First-principles data

GGA-PBEsol run on trigonal Mg2ZnO3 [#164], (0001) plane strained biaxially by -0.8% finished: lowest q = 0 optical phonon frequency ν_opt (minus sign if imaginary) = 145.1 cm-1, mean electronic dielectric constant ε∞ = 3.696, orientationally averaged refractive index in the long-wavelength limit = 1.923, optical anisotropy Δn (ne − no) = -0.013
GGA-PBEsol run on tetragonal Mg3Cd3P4 [#111] finished: lowest q = 0 optical phonon frequency ν_opt (minus sign if imaginary) = -50.48 cm-1
SevenNet-0+D3(BJ) (machine-learned potential) run on SiO2 [I41/amd], -1.6% uniaxial strain along [100] finished: lowest q = 0 optical phonon frequency ν_opt (minus sign if imaginary) = 303.6 cm-1
GGA-PBEsol run on half-Heusler TaFeSb, (001) plane strained biaxially by +0.5% finished: lowest q = 0 optical phonon frequency ν_opt (minus sign if imaginary) = 179.5 cm-1, mean electronic dielectric constant ε∞ = 21.10, orientationally averaged refractive index in the long-wavelength limit = 4.593
GGA-PBE run on hexagonal RbPb2PBr2 [#187], +2% equibiaxial strain in (0001), other strain components zero finished: lowest q = 0 optical phonon frequency ν_opt (minus sign if imaginary) = 25.52 cm-1
PW91 run on AlP, sheet finished: lowest q = 0 optical phonon frequency ν_opt (minus sign if imaginary) = 50.67 cm-1
GGA-PBEsol run on wurtzite GaN [#186], under 16 GPa finished: lowest q = 0 optical phonon frequency ν_opt (minus sign if imaginary) = 129.7 cm-1, mean electronic dielectric constant ε∞ = 5.486, orientationally averaged refractive index in the long-wavelength limit = 2.342, optical anisotropy Δn (ne − no) = 0.036 [measured: GaN (wurtzite, P63mc) at ambient pressure: electronic permittivity 5.4, refractive index 2.4 (at 555 nm, 300 K)]
GGA-PBEsol run on tetragonal HgPbSe2 [#123] finished: lowest q = 0 optical phonon frequency ν_opt (minus sign if imaginary) = 24.04 cm-1